Calculated properties

Cl6NpTlV [#163]; r²SCAN+U+rVV10; net moment: 0.00 μB per atom
LiRbS3Zr [#11]; HSE06; calculated band gap: 2.43 eV
AsBa2Pd6Si [#166]; r²SCAN; permittivity at 633 nm (ε1): 5.7; permittivity at 633 nm (ε2): 15
C3H5CdCl3N2 [#15]; r²SCAN+rVV10; field gradient Vzz (Cd): -3.07 ×10²¹ V/m²; field gradient's asymmetry (Cd): 0.59
C13H16N6O [#2]; r²SCAN+rVV10; mean Bader basin volume (C): 8.5 Å³; mean Bader basin volume (H): 5.4 Å³; mean Bader basin volume (O): 15.2 Å³; mean Bader basin volume (N): 15.0 Å³
Mn3Cr(PO4)6 [R3]; r²SCAN+U; site moments (Cr): 0.70 μB
BiCeNSe2 [#129]; r²SCAN+rVV10; electrons per atom (filled shells, Bi 6p): 2.0; band centre from the valence band top (filled shells, Bi 6p): -3.50 eV; electrons per atom (filled shells, N 2p): 3.7; band centre from the valence band top (filled shells, N 2p): -1.79 eV; electrons per atom (filled shells, Se 4p): 4.5; band centre from the valence band top (filled shells, Se 4p): -2.25 eV
Br4CuIn [#112]; r²SCAN+rVV10; electron mass (in the ab plane): 0.38 m_e; electron mass (along c): 0.43 m_e